Ti3Pt3PbSi2 (space group Imm2) by HSE => calculated Eg (direct) 1.585 eV
Ba2GaNbO6 (space group Fm-3m) by evGW@r2SCAN => calculated Eg (direct) 5.574 eV
InGa₂P₂As (space group I4̄m2), P = 1.5 GPa by HSE => calculated Eg (direct) 1.719 eV
SrS2 (space group I4/mcm), at 1.5 GPa by HSE12 => calculated Eg (direct) 3.243 eV